First-principles data

At the MACE-MPA-0 (machine-learned potential) level, rhombohedral Ta5NbN6 (R3) (remark: doubtful: it relaxed to a cell whose proportions differ from the given one's by over 8%) shows an average volume per atom of 13 Å³/atom.
According to PET-OMAD-S (machine-learned potential), trigonal CdZn7S6Te2 (P3m1) has an average volume per atom of 22 Å³/atom.
At the PBEsol level, a sheet of Mg2SnBr6 (-3% biaxial strain in its plane) shows a calculated lowest direct bandgap of 3.137 eV.
According to PBEsol, trigonal CaBe2N2 (P-3m1) has a minimum optical phonon frequency ω_min at the Γ point (imaginary modes negative) of 259.8 cm^-1, an average high-frequency dielectric constant of 5.750, a direction-averaged n(0) of 2.398 and an extraordinary minus ordinary refractive index of 0.144.
At the PBEsol level, monoclinic SiCO4 (P21) (+2.4% biaxial strain in the (001) plane, other dimensions held) shows a calculated lowest direct bandgap of 5.912 eV.
According to MACE-MPA-0 (machine-learned potential), K2NbBiO6 (R3) has a G_Hill of 27.21 GPa, a Hill-averaged Young's modulus of 70.64 GPa, an elastic tensor component C11 of 135.9 GPa, an elastic tensor component C12 of 69.56 GPa, an elastic tensor component C13 of 21.52 GPa and an elastic tensor component C33 of 73.48 GPa.
At the GFN1-xTB (tight binding) level, SiGe7 (P3m1) (-3% uniaxial strain along [0001]) (remark: without LO-TO splitting) shows a top zone-centre optical mode of 331 cm^-1.
At the rev-vdW-DF2 level, rhombohedral zinc tin trioxide (R3m) (-1.2% biaxial strain in the (0001) plane) shows an a-axis lattice constant of 3.374 Å, a unit-cell edge length c of 18.36 Å, a density of 6.389 g/cm³, a mean nearest-neighbour (NN) spacing of 2.046 Å, a minimum first-shell distance around O of 1.993 Å and a largest O–ligand distance in the first coordination shell of 2.231 Å.
At the PBE level, HfZrTi2O8 (Amm2) shows a formation energy of -3.1 eV per atom.
At the PBE+D3(BJ) level, α-zirconium nitride bromide shows a minimum optical phonon frequency ω_min at the Γ point (imaginary modes negative) of 53.94 cm^-1, an average high-frequency dielectric constant of 5.796 and a direction-averaged n(0) of 2.408.
According to HSE06+D3(BJ), a sheet of GaInSb2Te6 (remark: doubtful: the step to a band edge, which was taken from another method's bands, may not hold here) has a calculated energy band gap of 0.4 eV.
At the PBEsol level, monoclinic Mn2IrCo (C2/m) (remark: not the ground state) shows an average volume per atom of 11 Å³/atom.
At the LAK level, Ta2Nb2CN3 (Cm) (remark: doubtful: it includes the strain energy of another functional's geometry) shows a formation energy of -0.9 eV per atom.
According to MACE-MPA-0 (machine-learned potential), rhombohedral InGa2AlO6 (R3) has an average volume per atom of 10 Å³/atom.
At the WC level, tetragonal Sc2O2Se (I4/mmm) shows a calculated energy band gap of 1.2 eV.
At the PBEsol level, orthorhombic carborundum (Pmm2) (+1.5% biaxial strain in the (100) plane) shows an average DOS within approximately ±0.4 eV of the Fermi level of 0.135 states/eV per atom, a strain energy Es of 6.144 meV/atom and a mean in-plane normal stress in the tension-positive convention of 6.200 GPa.
According to TPSS, pyrochlore cadmium pyrotantalate (remark: doubtful: it includes the strain energy of another functional's geometry) has a formation energy of -2.2 eV per atom.
Measurements on NiAs (P63/mmc) find a formation enthalpy of -72 kJ/mol (hexagonal, 298 K). At the PBE level, nickeline (nickel monoarsenide) shows a formation energy of -0.3 eV per atom.
According to r2SCAN, cubic nickel triphosphide (Im-3) has a calculated energy band gap of 0.0 eV.
At the PBE level, tetragonal Y2CoGa8 (P4/mmm) (+1% uniaxial strain along [001]) shows an average DOS within approximately ±0.4 eV of the Fermi level of 0.365 states/eV per atom, a strain energy Es of 0.704 meV/atom and a uniaxial stress (tension positive) of 1.244 GPa.
At the PET-OMat-S (machine-learned potential) level, tetragonal MgSnSeTe (P4/mmm) (+1.5% uniaxial strain along [110]) shows an average volume per atom of 28 Å³/atom.
At the HSE06@PBE level, trigonal In3GaSe4 (P3m1) shows a calculated energy band gap of 0.9 eV.
At the PBEsol level, rhombohedral PbHfO2F2 (R3m) (remark: doubtful: it includes the strain energy of another functional's geometry) shows a formation energy of -2.9 eV per atom.
At the rev-vdW-DF2 level, trigonal cobaltous iodide (P-3m1) (at 1 GPa) shows an average DOS within approximately ±0.2 eV of the Fermi level of 0.779 states/eV per atom, a mean Fermi speed of 2.635 10⁵ m/s, a degree of spin polarisation around EF of 97.41 % and a largest atomic spin magnetic moment of 0.907 μB.